Computed values

Q: What does RPBE give for an ordered alloy with aluminum at a site fraction x = 1/8 on the gallium sublattice of gallium arsenide GaAs in F-43m (F-43m Ga7AlAs8 simulation cell, zero net charge)?
A: The mean lattice parameter ⟨a⟩ (host-cell basis) is 5.800 Å.

Task: estimate the RPBE result for an ordered alloy with Zn on 1 of 16 Si sites in Si in Fd-3m (neutral Si15Zn cell of symmetry F-43m).
Answer: mean lattice parameter ⟨a⟩ (host-cell basis) 5.512 Å

Task: estimate the r²SCAN result for an ordered alloy with B on 1 of 6 Al sites in AlN in P63mc (wurtzite structure, neutral Al5BN6 cell of symmetry P31m).
Answer: mean lattice parameter ⟨a⟩ (host-cell basis) 3.024 Å, average lattice constant ⟨c⟩ in terms of the host cell 4.827 Å and (V_alloy − V_host) per B atom -10.0 Å³